First-principles data

compound	symmetry	theory	total magnetic moment per atom [Bohr magnetons per atom]
tungsten phosphide	I4$_1$md, #109	r2SCAN	0.00